Within rev-vdW-DF2, the band of the Si-O stretch of OH bonded to Si (mixed with the bend of OH bonded to Si; motion of the slab's own bonds; the lower in wavenumber of 2 such; one mode per cell) at the reacting site after the step O-H* + HfCp2Cl2 → O-Hf(C5H5)2Cl* + HCl on α-cristobalite SiO2(101) with a single-silanol density of 4.9 nm⁻² (A_cell = 1.6 nm²) (remark: such values missed their lab check in r2SCAN+rVV10; the product may have lower forms) is found to have a harmonic wavenumber of 867 cm-1.